Calculated properties

Task: estimate the LAK result for La5Pb3As (space group P6_3/mcm) (r2SCAN structure) (remark: its Fermi surface is small, so slight doping could change this greatly).
Answer: vF (Fermi-surface average) 1.98 ×10⁵ m/s